Zn$_4$AuZr (10-10) (P6/mmm), top layer 2 Zn, then ZrAu | DFT-r2SCAN | direction-averaged surface stress (tensile positive): 3.1 N/m
rock salt MgO, nearest-neighbor V$_\text{Mg}$–V$_\text{Mg}$ pair | PBE0 (remark: v_Mg–v_Mg(0) can rearrange into a lower defect; the host may rearrange around v_Mg–v_Mg(0)) | association energy (energy cost of separating the pair) for V$_\text{Mg}$ (q = 0) + V$_\text{Mg}$ (q = 0) -> (V$_\text{Mg}$–V$_\text{Mg}$) (q = 0): 1.21 eV
4H-SiC (P6$_3$mc), nearest-neighbor N$_\text{C}$–Sc$_\text{Si}$ pair | DFT-HSE06 | total magnetisation (charge state 0): 0 μ_B
příbramite (CuSbSe$_2$) (Pnma), H$_\text{i}$ | r2SCAN+rVV10 with HSE06 band edges | ε(+/-) − E$_v$: 0.63 eV | E$_c$ − ε(+/-): 0.58 eV
Nb$_2$BN (010) (Cmcm), top layer N, then Nb | DFT-r2SCAN | outward shift δz of outer N atoms with respect to mid-slab: 0.01 angstrom
SrBa$_3$O$_4$ (130) (Cmmm), top layer a half-occupied layer of Ba, then O | DFT-r2SCAN | surface energy: 0.67 J/m2
RhMo$_3$B$_3$ (Cmcm), V$_\text{Mo}$ (q = 0), site 8f at 0 0.29 0.11, Mo-rich | DFT-r2SCAN | unrelaxed defect formation energy: 2.94 eV | variation of the total magnetic moment: 0.0 μ_B
Mo$_3$TaB$_2$C$_2$ (001) (Amm2), top layer C, then Ta | DFT-r2SCAN | work function φ: 3.47 eV
Zn$_2$CdTe$_3$ (Cc), F$_\text{Te}$, site 4a at 0.13 0.26 0.87 | r2SCAN+rVV10 with HSE06 band edges | ε(+/-) − E$_v$: 1.11 eV | E$_c$ − ε(+/-): 0.90 eV
BaCuTeF (P4/nmm), (100) surface, ending in BaCuTeF over BaCuTeF | DFT-r2SCAN | direction-averaged surface stress (tensile positive): 0.5 N/m
CaNiC$_2$O$_6$ (0001) (R-3), top layer a half-occupied layer of Ni, then CO$_3$, from the bulk band edges | r2SCAN+U | ionisation energy: 6.69 eV
C$_6$H$_4$N$_4$O$_3$Zn (P2$_1$/c), self-localized hole | r2SCAN+rVV10 | polaron binding energy: 0.55 eV | energy level above the valence band maximum: 1.90 eV | structural distortion energy ΔE$_{dist}$: 1.35 eV
Tb7RhI12 (R-3), Te on I's site, site 18f at 0.05 0.18 0.84, in the growth that favours it most | r2SCAN+rVV10 with HSE06 band edges (remark: further charges may be stable) | energy of formation for net charge -1 with the electron chemical potential at the VBM: 0.68 eV
wurtzite BeSe (P63mc), Cu on Be's site, in the growth that favours it most | r2SCAN with HSE06 band edges (remark: further charges may be stable) | energy of formation for net charge 0 with the electron chemical potential at the VBM: 0.41 eV | energy of formation for net charge -1 with the electron chemical potential at the VBM: 1.76 eV
LaTmO3 (Pnma), interstitial La | DD-RSH-CAM (remark: further charges may be stable; 4f levels left out) | ε(-/3-) − E$_v$: 6.61 eV | E$_c$ − ε(-/3-): 1.14 eV
YNiAl4Ge2 (R-3m), neutral Y vacancy, Y-rich | DFT-r2SCAN | formation energy: 4.14 eV
PtZnF$_6$ (R-3), F$_\text{i}$ | r2SCAN with HSE06 band edges (remark: further charges may be stable) | FWHM at 300 K of the luminescence from electron capture by a centre of charge 0: 0.57 eV
Mo$_4$La$_3$O$_{16}$F (P-1), F$_\text{O}$, site 2i at 0.45 0.83 0.0, in the growth that favours it most | r2SCAN with HSE06 band edges | formation energy with the Fermi level at midgap: -0.10 eV
ZrSiO$_4$ (I4$_1$/amd), nearest-neighbor P$_\text{Si}$–V$_\text{O}$ pair | PBE0 | ε(3+/+) − E$_v$: 2.83 eV | ε(+/0) − E$_v$: 5.81 eV | ε(0/-) − E$_v$: 6.03 eV | ε(-/3-) − E$_v$: 6.05 eV
Ga$_5$Pd (001) (I4/mcm), top layer Ga, then 2 Ga and, on the other side, top layer 2 Ga, then Pd | DFT-r2SCAN | average surface energy: 0.83 J/m2 | average isotropic surface stress (positive = tensile): 1.3 N/m
Hg$_2$As$_3$Br (C2/c), H$_\text{i}$, in the growth that favours it most | r2SCAN+rVV10 with HSE06 band edges | energy of formation for net charge +1 with the electron chemical potential at the VBM: 0.47 eV | energy of formation for net charge -1 with the electron chemical potential at the VBM: 3.00 eV
PdY (010) (Cmcm), top layer Y, then Pd | DFT-r2SCAN | surface energy: 1.04 J/m2
InAl3Sb4 (P-43m), (100) surface, ending in In (out of InAl) over 2 Sb, from the bulk band edges | DFT-HSE06 | conduction band minimum below the vacuum level: 3.19 eV
ZnTe0.622S0.378 (F-43m), random alloy | DFT-HSE06 | computed E$_g$^SOC: 1.96 eV | computed bowing parameter b of the energy gap: 2.45 eV | SOC-corrected bandgap bowing parameter: 2.55 eV